Simulation summary

zirconium(IV) telluride [P-3m1], isolated sheet, 1L
functional: LDA
electronic DOS in a window of about ±0.2 eV centered on the Fermi energy: 0.339 states/eV per atom